First-principles data

| Compound | Symmetry | System | Method | Remark | Result | experimental value |
|---|---|---|---|---|---|---|
| rutile hafnium oxide | No. 136 | - | HSE06@PBE | - | theoretical band gap 5.77 eV | HfO2 (phase not stated): band gap = 5.9 eV |
| PtCoSi2 | Pmc21 | -1.2% uniaxial strain along [100] | DFT-r2SCAN | - | density of states within about 0.2 eV of the Fermi level 0.232 states/eV per atom | - |
| SrPbTi2O6 | No. 123 | +2% biaxial strain in the (001) plane, other dimensions held | DFT-r2SCAN | doubtful | hole mass (harmonic mean over directions) 1.666 m_e | - |
| L12 AuCu3 | No. 221 | - | LDA+SOC | doubtful | density of states at the Fermi level 0.282 states/eV per atom; mean Fermi velocity 7.646 10⁵ m/s | - |
| germanium monoxide | - | 2D sheet | DFT-PBE | - | hole mass (harmonic mean over directions) 1.849 m_e | - |
| RuNbS4 | No. 187 | - | DFT (LDA) | - | formation energy -0.85 eV/atom | - |
| VPtSe4 | P2/m | - | DFT-PBE | - | magnetic moment 0.21 μB/atom | - |
| Ruddlesden-Popper Ba2SnO4 | I4/mmm | +3% biaxial strain in the (001) plane | DFT-PBEsol | - | lowest optical phonon at the zone centre (negative if imaginary) 78.80 cm⁻¹ | - |
| Na2Au2TeSe | No. 99 | - | DFT (LDA) | without LO-TO splitting | highest zone-center phonon 181 cm-1 | - |
| Ni4CuIn5 | No. 83 | - | SevenNet-0 (machine-learned potential) | - | shear modulus (Hill average) 13.24 GPa; Young's modulus (Hill average) 38.33 GPa; elastic constant C11 142.2 GPa; elastic constant C12 103.8 GPa; elastic constant C13 119.7 GPa; elastic constant C33 131.8 GPa | - |
| InAlO3 | No. 161 | - | DFT-PBE | doubtful | hole mass (harmonic mean over directions) 2.684 m_e | - |
| RhCoAl2 | Fm-3m | - | DFT (LDA) | - | formation energy -0.88 eV/atom | - |